Computed values

| crystal | method | remark | result |
|---|---|---|---|
| decomposition of adsorbed CCCO to adsorbed C2 and adsorbed CO on the Ru(10-15) surface | harmonic transition-state theory on optB88-vdW//rev-vdW-DF2 | the same calculation in rev-vdW-DF2 missed its lab check on barriers | log10 of the forward rate constant in s⁻¹ (200 °C) 10.7; log10 of the forward rate constant in s⁻¹ (300 °C) 11.2; log10 of the forward rate constant in s⁻¹ (400 °C) 11.5; log10 of the backward rate constant in s⁻¹ (300 °C, per site at unit coverages) 2.9 |
| bond scission of adsorbed BCl3 that gives BCl2* and Cl* on molybdenum (110) | harmonic transition-state theory on rev-vdW-DF2 | this method missed its lab check on barriers | log10 of the forward rate constant in s⁻¹ (200 °C) 12.3; log10 of the forward rate constant in s⁻¹ (300 °C) 12.4; log10 of the forward rate constant in s⁻¹ (400 °C) 12.5; log10 of the backward rate constant in s⁻¹ (300 °C, per site at unit coverages) 3.7; log10 of the reaction probability per collision from the gas (300 °C) 0.0 |
| the reaction CHCHC* → CHC* + CH* on Rh(111) | harmonic transition-state theory on rev-vdW-DF2 | this method missed its lab check on barriers | log10 of the forward rate constant in s⁻¹ (200 °C) 2.0; log10 of the forward rate constant in s⁻¹ (300 °C) 4.1; log10 of the forward rate constant in s⁻¹ (400 °C) 5.5; log10 of the backward rate constant in s⁻¹ (300 °C, per site at unit coverages) 2.3 |
| decomposition of adsorbed CHNH to adsorbed CH and adsorbed NH on the Ir(111) surface | harmonic transition-state theory on rev-vdW-DF2 | this method missed its lab check on barriers | log10 of the forward rate constant in s⁻¹ (200 °C) -0.9; log10 of the forward rate constant in s⁻¹ (300 °C) 1.5; log10 of the forward rate constant in s⁻¹ (400 °C) 3.2; log10 of the backward rate constant in s⁻¹ (300 °C, per site at unit coverages) -4.1 |
| dissociation step SiH3OCH(CH3)2(a) → CH3CH(CH3)O(a) + SiH3(a) on the Si-terminated C49-TiSi2(021) slab (bulk cell with a < c < b) | harmonic transition-state theory on rev-vdW-DF2 | this method missed its lab check on barriers; DFT didn't follow the whole path | log10 of the forward rate constant in s⁻¹ (200 °C) 4.9; log10 of the forward rate constant in s⁻¹ (300 °C) 6.2; log10 of the forward rate constant in s⁻¹ (400 °C) 7.1; log10 of the backward rate constant in s⁻¹ (300 °C, per site at unit coverages) -5.2; log10 of the reaction probability per collision from the gas (300 °C) -6.3 |
| RuH(ads) + H(ads) → Ru(ads) + H2(ads) on Al-terminated RuAl(100) | harmonic transition-state theory on rev-vdW-DF2 | this method missed its lab check on barriers; the saddle is only one stage's, and another may be higher; DFT didn't follow the whole path | log10 of the forward rate constant in s⁻¹ (200 °C, per site at unit coverages) 9.2; log10 of the forward rate constant in s⁻¹ (300 °C, per site at unit coverages) 10.5; log10 of the forward rate constant in s⁻¹ (400 °C, per site at unit coverages) 11.4 |
| AlH3F* → AlH3* + F* on Al/Rh-terminated RhAl(110) | harmonic transition-state theory on RPBE//rev-vdW-DF2 | - | log10 of the forward rate constant in s⁻¹ (200 °C) 0.2; log10 of the forward rate constant in s⁻¹ (300 °C) 2.5; log10 of the forward rate constant in s⁻¹ (400 °C) 4.1; log10 of the backward rate constant in s⁻¹ (300 °C, per site at unit coverages) 8.6 |